First-principles data

* bare W(110) slab, reaction C5H7O2* + H2O → Hacac + OH* at a full inhibitor layer of acetylacetone (enol) (bound by Hacac → C5H7O2* + ½ H2; 2.7 per nm²), 1.48 nm² supercell: RPBE//r2SCAN+rVV10 (remark: r2SCAN+rVV10 missed its lab check on layers' densities and losses) energy barrier with respect to the adsorbed state 0.58 eV, ETS relative to the separated reactants 0.93 eV, ΔEr for forming the adsorbed products from the non-interacting reactants 0.87 eV, reaction energy from the separated reactants to the separated products 0.26 eV, energy of the separated products relative to the separated reactants, with surface annealing -0.20 eV, energy of desorption of the volatile product -0.61 eV
* a-Si3N4 surface at coverages of 4.3 nm⁻² for F and 4.3 nm⁻² for NH, reaction N-H* + RuO4 → N-RuO3(OH)*, 1.16 nm² supercell: HSE06-D3(BJ)//r2SCAN+rVV10 (remark: r2SCAN+rVV10 missed its lab check on barriers; a lower path may exist; its edge-sharing tetrahedra may be unusually reactive; one patch of a glass that a learned potential made; the slab has a lower form) energy barrier with respect to the adsorbed state 2.08 eV, ETS relative to the separated reactants 1.46 eV
* Cl-terminated Si(100)-(2×1), one Cl per surface dimer atom, reaction Ge2H6 → GeH2(GeH3)* + H* (opening one of the surface's Si-Si bonds), 1.18 nm² supercell: rev-vdW-DF2//r2SCAN+rVV10 (remark: r2SCAN+rVV10 missed its lab check on barriers; a lower path may exist) energy barrier with respect to the adsorbed state 2.02 eV, ETS relative to the separated reactants 1.79 eV
* dried amorphous SiO2, with strained, exposed Si and 1.4 free OH per nm², reaction HfCl4 → HfCl3* + Cl*, 1.45 nm² cell: ωB97M-V//r2SCAN+rVV10 (remark: r2SCAN+rVV10 missed its lab check on barriers; one patch of a glass that a learned potential made; other bonds change too; the slab has a lower form) energy barrier with respect to the adsorbed state 0.99 eV, ETS relative to the separated reactants -0.31 eV, maximum barrier from a local minimum on the reaction path 1.27 eV
* Si(001)-(2×1) with H on the surrounding sites and one subsurface Sb atom right under the reaction site, reaction Cl* + H* → HCl(g) (recombinative desorption) at neighbouring atoms of two dimers in one row (Si-Cl and Si-H), 2.36 nm² surface cell: rev-vdW-DF2//r2SCAN+rVV10 (remark: r2SCAN+rVV10 missed its lab check on barriers) ΔE‡ 1.83 eV, barrier for the back reaction of the adsorbed products 0.01 eV
* clean Si(001)-(2×1) with a single subsurface P dopant atom just under the site, reaction AsH3(g) → AsH2* + H* (dissociative adsorption) at the two atoms of one dimer (bare Si and bare Si), 2.36 nm² surface cell: r2SCAN+rVV10 (remark: this method missed its lab check on barriers; a lower path may exist; the adsorbed state is at another site) activation energy with respect to the adsorbed reactant 0.56 eV
* amorphous HfO2 with 6.7 OH per nm², reaction C2H5S* → C2H4 + S* + H* at a full inhibitor layer of ethanethiol (bound by EtSH + OH* → C2H5S* + H2O; 3.3 per nm²), 1.19 nm² cell: HSE06-D3(BJ)//r2SCAN+rVV10 (remark: r2SCAN+rVV10 missed its lab check on layers' densities and losses; one patch of a glass that a learned potential made; the reference surface relaxed to a lower form) energy barrier to reaction 2.18 eV, ΔEr (products adsorbed on the surface) 1.32 eV, reaction energy with products at infinite separation 1.82 eV, energy of desorption of the volatile product 0.50 eV
* bare TiN(100) surface, reaction Ru(dmbd)(CO)3 → Ru(CO)3* + dmbd* (Ru(dmbd)(CO)3 = tricarbonyl(2,3-dimethylbutadiene)ruthenium) at a full inhibitor layer of ethanol (bound by EtOH → C2H5O* + ½ H2; 6.7 per nm²), less one molecule per cell,, 1.78 nm² supercell: r2SCAN+rVV10 (remark: not checked against measurements; a structure isn't fully relaxed; from a constrained structure, not a true saddle; its electronic state is in doubt) energy barrier with respect to the adsorbed state 2.42 eV
* bare IrO2(110) surface, etch step CF4(g) → CF3 (on 1 Ir and 1 O) + F (on 1 Ir) (CF4 breaking its C-F bond), 1.20 nm² surface cell: RPBE//r2SCAN+rVV10 (remark: not checked against measurements; a structure isn't fully relaxed) reaction barrier with respect to the adsorbed reactant 1.37 eV, transition state energy with respect to the separated reactants 1.71 eV, overall activation barrier (maximum energy increase from any state to a subsequent one) 1.71 eV
* 2×1-reconstructed Si(001) with rebonded SB steps, otherwise Cl-terminated, reaction Br* + H* → HBr(g) (recombinative desorption) at two neighbouring rebonded atoms at a step's foot (Si-Br and Ge-H), 4.73 nm² surface cell: r2SCAN+rVV10 (remark: this method missed its lab check on barriers; the saddle may be that of another motion) ΔE‡ 2.37 eV, barrier for the back reaction of the adsorbed products 0.07 eV, overall activation energy, largest rise from any state to a later one, with desorption included 2.89 eV
* amorphous Si2N2O with 1.7 NH2, 3.4 OH and 3.4 NH per nm², reaction C3H9OSi* + H* → C3H10OSi at a full inhibitor layer of (dimethylamino)trimethylsilane (bound by SiMe3(NMe2) + H* → SiC3H9* + C2H7N; 2.5 per nm²), 1.18 nm² cell: optB88-vdW//r2SCAN+rVV10 (remark: r2SCAN+rVV10 missed its lab check on layers' densities and losses; from a constrained structure, not a true saddle; its edge-sharing tetrahedra may be unusually reactive; one patch of a glass that a learned potential made; the slab has a lower form) energy barrier to reaction 3.47 eV
* hydroxylated rutile SnO2 (110) surface with terminal and bridging OH densities of 4.7 and 4.7 nm⁻² respectively, reaction O-H* + HfCl4 → O-HfCl3* + HCl (first ligand exchange), 1.29 nm² surface cell: r2SCAN+rVV10 (remark: this method missed its lab check on barriers; a higher saddle may lie on the way; a more strongly bound state lies off this path; sensitive to the slab's thickness) activation energy with respect to the adsorbed reactant 0.73 eV, overall activation energy, largest rise from any state to a later one, with desorption included 0.99 eV
* NH2/NH3-terminated AlN(0001), with NH2 on 3/4 and NH3 on 1/4 of the topmost Al atoms, reaction N-H* + Ru(chd)(CO)3 → N-Ru(CO)3(chd·H)* (with further changes of bonds; Ru(chd)(CO)3 = tricarbonyl(1,3-cyclohexadiene)ruthenium), 1.00 nm² supercell: r2SCAN+rVV10 (remark: this method missed its lab check on barriers; the polar slab has an unscreened field) energy barrier with respect to the adsorbed state 2.62 eV, ETS relative to the separated reactants 1.99 eV
* H-covered 4H-SiC(0001), reaction SiH2Cl2(g) + H* → SiH2Cl* + HCl(g) (exchange with a surface group; the two bonds swap partners) at a surface Si atom, 0.98 nm² cell: ωB97M-V//r2SCAN+rVV10 (remark: not checked against measurements) activation energy with respect to the adsorbed reactant 3.33 eV, ETS relative to separated reactants 3.07 eV, barrier for the back reaction of the adsorbed products 2.19 eV, overall activation energy, largest rise from any state to a later one, with desorption included 3.33 eV
* α-AlF3(01-12) at its fivefold site, ligand transfer F* + Al(CH3)3 → CH3* + AlF(CH3)2, which hands CH3 to a top Al atom (originally bonded to 5 F), 1.92 nm² cell: RPBE//r2SCAN+rVV10 (remark: r2SCAN+rVV10 missed its lab check on barriers; a lower path may exist; no saddle was found) reaction barrier with respect to the adsorbed reactant 1.43 eV
* clean (0001) surface of the α polymorph of Al2O3, reaction NH3 → NH2* + H* (dissociative adsorption), 1.37 nm² surface cell: HSE06-D3(BJ)//r2SCAN+rVV10 (remark: r2SCAN+rVV10 missed its lab check on barriers) activation energy with respect to the adsorbed reactant 0.92 eV, ETS relative to separated reactants -0.92 eV, activation energy of the reverse reaction 0.07 eV
* anatase TiO2(001) without adsorbates, etch step *TiF + HF(g) → *TiF-F + H (on 1 OH) (HF splitting its H-F bond; once the site has reacted with 1 HF), 1.28 nm² surface cell: ωB97M-V//r2SCAN+rVV10 (remark: not checked against measurements; a barrierless path may exist; a lower path may exist) reaction barrier with respect to the adsorbed reactant 0.91 eV, transition state energy with respect to the separated reactants 0.20 eV, activation energy of the reverse reaction 1.12 eV
* (111) surface of platinum carrying 0.9 O per nm² on the terrace, etch step *Pt + *O → PtO(g) (the Pt is an adatom, and takes O from the terrace), 1.07 nm² surface cell: r2SCAN+rVV10 (remark: not checked against measurements; its electronic state is in doubt) kinetic barrier 0.60 eV
* GaAs(110), with one OH on each top Ga and one H on each top As, etch step *Ga + *OH + HI(g) → *Ga-I + H2O(g) (HI turning OH into H2O), 1.35 nm² cell: RPBE//r2SCAN+rVV10 (remark: not checked against measurements; a higher saddle may lie on the way; the saddle covers only a later part of the step; the surface is metastable, as it has a lower form) activation energy from the initial state 0.22 eV, transition state energy with respect to the separated reactants -0.21 eV, overall energy barrier, desorption included (largest energy rise from any state to any later state) 0.22 eV
* GaN(10-10), with one NH2 on each top Ga and one H on each top N, reaction NH2* + H2S → SH* + NH3 (surface group's replacement), 0.99 nm² cell: r2SCAN+rVV10 (remark: not checked against measurements; a higher saddle may lie on the way; the saddle covers only a later part of the step) activation energy from the start of the reaction path 1.05 eV, ETS relative to separated reactants 0.36 eV, barrier for the back reaction of the adsorbed products 1.27 eV
* amorphous MoO3 with 4.1 × 10¹⁴ OH/cm² (model of Mo native oxide), reaction [C2H3O2]* + Hf(NMe2)4 → NMe2* + [C2H3O2]Hf(NMe2)3* (Hf(NMe2)4 = tetrakis(dimethylamido)hafnium) at a full inhibitor layer of acetic acid (bound by AcOH + OH* → C2H3O2* + H2O; 4.1 per nm²), less one molecule per cell,, 1.46 nm² supercell: rev-vdW-DF2//r2SCAN+rVV10 (remark: not checked against measurements; from a constrained structure, not a true saddle; its electronic state is in doubt; one patch of a glass that a learned potential made; the reference layer relaxed to a lower form) energy barrier with respect to the adsorbed state 0.20 eV
* OH-terminated β-Ga2O3(010) with 5.8 terminal OH/nm² plus 5.8 bridging OH/nm², reaction O-H* + Si2Cl6 → O-Si(SiCl3)Cl2* + HCl (first ligand exchange; SiCl3 = trichlorosilyl), 1.37 nm² surface cell: r2SCAN+rVV10 (remark: this method missed its lab check on barriers; a lower path may exist) activation energy with respect to the adsorbed reactant 0.10 eV, ETS relative to separated reactants -0.78 eV, barrier for the back reaction of the adsorbed products 0.41 eV, overall activation energy, largest rise from any state to a later one, with desorption included 0.34 eV
* bare Co(0001) slab, reaction HfI4 → HfI3* + I*, 0.84 nm² supercell: optB88-vdW//r2SCAN+rVV10 (remark: r2SCAN+rVV10 missed its lab check on barriers) energy barrier with respect to the adsorbed state 0.27 eV, ETS relative to the separated reactants -3.59 eV
* Cu (111) surface, no adsorbates, etch step CH3Cl(g) → CH3 (on 3 Cu) + Cl (on 3 Cu) (CH3Cl breaking its C-Cl bond), 0.88 nm² surface cell: r2SCAN+rVV10 (remark: not checked against measurements) reaction barrier with respect to the adsorbed reactant 0.71 eV, transition state energy with respect to the separated reactants 0.26 eV, activation energy of the reverse reaction 1.90 eV, overall activation barrier (maximum energy increase from any state to a subsequent one) 0.71 eV